Simulation summary

Y2ScTiO6 in I4/m, No. 87 by MACE-MPA-0 (machine-learned potential) → frequency of the lowest Γ-point optical mode (negative values denote imaginary frequencies) -193.1 cm⁻¹
TaVO5 in Pmn21, No. 31, (010) biaxial strain, ε = +1.6% by PET-OMAD-S+D3(BJ) (machine-learned potential) → frequency of the lowest Γ-point optical mode (negative values denote imaginary frequencies) 10.26 cm⁻¹